Relaxed structures from a DFT study of a recoiling S atom in MoS2; 2H polytype, bonded to 3 Mo, 150-atom cell at 0 K, at r2SCAN+rVV10's lattice, 60° from pointing at a bonded neighbour, on a line that passes 1.4 Å from the S atom 2.8 Å ahead

They can include metastable forms, forms that only their symmetry keeps from distorting, and reference structures, such as a clean host or a free molecule. Many lattices were held, and may come from another functional. Learned potentials proposed many of the starting structures, and made any amorphous part.

A supercell after a recoil (50 Mo and 100 S atoms), relaxed in r2SCAN:
150
Lattice="6.3464 5.4961 -12.4355 1.5866 8.2442 12.4355 15.8659 0 0" pbc="T T T"
S 14.346 6.394 -10.923
S 17.489 6.381 -10.895
S 20.636 6.395 -10.945
Mo 7.904 4.587 -9.613
Mo 11.207 4.585 -9.581
Mo 14.326 4.542 -9.396
Mo 20.654 4.543 -9.415
Mo 9.557 7.295 -9.449
Mo 12.731 7.305 -9.396
Mo 19.079 7.297 -9.354
Mo 22.251 7.308 -9.422
Mo 17.492 4.548 -9.347
Mo 15.908 7.296 -9.343
S 12.676 3.649 -7.912
S 6.439 3.66 -7.936
S 7.975 6.322 -7.94
S 11.127 6.327 -7.918
S 15.887 3.638 -7.804
S 19.103 3.643 -7.81
S 14.296 6.366 -7.824
S 17.499 6.379 -7.79
S 20.694 6.367 -7.843
S 9.419 3.687 -6.409
S 17.518 4.541 -4.667
S 15.923 7.28 -4.667
S 14.326 10.032 -4.663
S 14.307 4.532 -4.636
S 4.877 4.601 -4.584
S 9.48 7.256 -4.561
S 12.708 7.269 -4.63
S 19.19 7.279 -4.627
S 7.942 9.942 -4.628
S 11.121 10.003 -4.645
S 17.533 10.029 -4.648
S 20.72 9.96 -4.63
S 11.176 4.559 -4.503
S 7.901 4.64 -4.448
Mo 3.227 3.639 -3.096
Mo 15.923 3.625 -3.112
Mo 14.334 6.371 -3.097
Mo 17.522 6.369 -3.114
Mo 9.536 9.102 -3.058
Mo 12.739 9.114 -3.104
Mo 15.925 9.112 -3.118
Mo 19.119 9.099 -3.084
Mo 9.566 3.634 -2.971
Mo 12.759 3.621 -3.023
Mo 6.376 3.652 -2.971
Mo 4.857 6.4 -3.01
Mo 11.149 6.382 -3.012
Mo 6.392 9.057 -3.03
Mo 7.933 6.409 -2.931
S 3.204 1.792 -1.561
S 15.927 1.787 -1.569
S 17.5 4.545 -1.561
S 15.933 7.287 -1.563
S 11.156 10.043 -1.556
S 14.336 10.025 -1.564
S 17.506 10.014 -1.552
S 6.367 1.77 -1.48
S 12.778 1.77 -1.497
S 14.369 4.55 -1.527
S 4.758 4.569 -1.475
S 12.773 7.306 -1.524
S 19.087 7.274 -1.519
S 7.952 10.047 -1.526
S 20.694 10.029 -1.522
S 9.576 1.767 -1.446
S 11.182 4.548 -1.45
S 7.977 4.563 -1.401
S 6.365 7.313 -1.429
S 9.565 7.301 -1.449
S 11.152 11.873 1.312
S 1.602 0.976 1.38
S 4.829 0.968 1.403
S 9.499 9.062 1.406
S 12.796 9.062 1.406
S 7.878 11.85 1.385
S 14.405 11.854 1.407
S 9.563 3.631 1.549
S 12.732 3.633 1.538
S 3.216 3.679 1.506
S 6.394 3.661 1.53
S 15.9 3.669 1.509
S 7.951 6.359 1.532
S 11.149 6.351 1.514
S 14.344 6.363 1.522
S 17.504 6.388 1.544
S 6.347 9.103 1.514
S 15.944 9.105 1.513
S 19.078 9.116 1.547
S 17.519 11.866 1.523
S 20.63 11.863 1.516
S 4.793 6.386 1.551
Mo 11.145 9.973 2.853
Mo 9.552 7.293 3.041
Mo 12.744 7.293 3.04
Mo 7.972 10.047 2.993
Mo 14.318 10.044 3
Mo 4.799 4.549 3.089
Mo 7.974 4.548 3.097
Mo 11.149 4.546 3.092
Mo 14.322 4.548 3.085
Mo 17.491 4.549 3.08
Mo 6.386 7.295 3.093
Mo 15.908 7.293 3.087
Mo 19.079 7.295 3.11
Mo 17.494 10.044 3.088
Mo 20.663 10.045 3.086
S 11.129 11.885 4.163
S 9.599 9.171 4.519
S 12.691 9.168 4.523
S 3.207 3.583 4.606
S 6.381 3.611 4.634
S 12.741 3.628 4.645
S 15.911 3.603 4.619
S 7.99 6.395 4.636
S 11.149 6.406 4.612
S 14.308 6.389 4.631
S 15.869 9.147 4.613
S 6.425 9.155 4.612
S 9.562 3.632 4.652
S 4.806 6.375 4.656
S 17.485 6.37 4.651
S 19.079 9.136 4.653
S 3.214 7.272 7.755
S 6.402 7.296 7.779
S 9.577 7.31 7.813
S 12.744 7.294 7.809
S 15.903 7.28 7.769
S 14.301 10.045 7.829
S 17.492 10.037 7.765
S 4.832 10.051 7.776
S 11.156 10.005 7.938
S 8.011 10.081 7.859
Mo 14.339 6.35 9.336
Mo 1.623 6.353 9.313
Mo 4.802 6.365 9.314
Mo 7.983 6.364 9.333
Mo 3.223 9.118 9.306
Mo 6.395 9.124 9.348
Mo 15.917 9.113 9.334
Mo 11.164 6.36 9.35
Mo 9.564 9.109 9.424
Mo 12.755 9.099 9.419
S 9.565 7.245 10.916
S 12.758 7.241 10.918
S 3.212 7.285 10.853
S 6.384 7.274 10.874
S 15.924 7.276 10.871
